DFT (r2SCAN) gives Ca<sub>8</sub>CuGd<sub>15</sub>O<sub>32</sub> (space group C2/m) a shear modulus of elasticity of 42 GPa and a Young's modulus of elasticity of 113 GPa.
DFT (r2SCAN) gives La2BiO2 (space group I4/mmm) a ρ of 7.28 g/cm³, an energy relative to competing phases of -101 meV per atom, an E<sub>coh</sub> of 6.09 eV per atom and a N(E<sub>F</sub>) of 0.15 per eV per atom.
r2SCAN+rVV10 predicts that the La<sub>3</sub>NSb<sub>3</sub> (11-1) surface (space group C2/m) has a WF of 4.2 eV.
hybrid DFT (HSE06) gives Na12Ce7O19(O2) (space group P1) a calculated bandgap of 3.6 eV.
r2SCAN+rVV10 gives Cs<sub>2</sub>Ga<sub>2</sub>Te<sub>5</sub> (space group C2/c) a formation energy per atom of -0.8 eV per atom.
r2SCAN+rVV10 predicts that a neutral Ag vacancy in AgKSe (space group P4/nmm) (Ag-rich regime) has a formation energy E<sub>f</sub> of 0.7 eV.
DFT (r2SCAN) predicts that C<sub>6</sub>Cl<sub>6</sub>CsGe<sub>3</sub>Ta<sub>12</sub> (space group P-62m) has a magnetic moment of 0.0 μB per atom.
DFT (r2SCAN) predicts that the (112) surface of GeS2 (space group I-42d) (remark: may be polar) has a γ<sub>surf</sub> of 0.3 J/m^2.